With r2SCAN+rVV10, we obtain for the etch step (*O)3SiF + H2O(g) → (*O)2SiF(OH) + *OH (H2O breaking the Si-O back bond) on a-SiO2 with 4.1 OH/nm² (at a site where one Si atom starts bonded to F at 1.58, O at 1.60, O at 1.61, O at 1.64 Å, 1.45 nm² cell) (remark: one patch of a glass that a learned potential made; one site of one small amorphous model; the reference surface relaxed to a lower form; the surface is metastable, as it has a lower form) a zero-point correction to the activation barrier from the adsorbed state of -0.04 eV, a ZPE correction to the transition-state energy (vs. separated reactants) of 0.07 eV, a zero-point correction to the adsorption energy before reaction of 0.11 eV and a zero-point energy correction to the reaction energy, from separated reactants to product of 0.11 eV.
Calculations on the etch step (*Si)SiF3 → *SiF + SiF2(g) (SiF2 leaving; once the site has reacted with 2 HF) on Si(100) 2×1 with both atoms of every dimer bearing one H (1.18 nm² cell) with r2SCAN+rVV10 yield a ΔZPE of the barrier of -0.06 eV and a ZPE correction to ΔE_r to the separated products of -0.09 eV.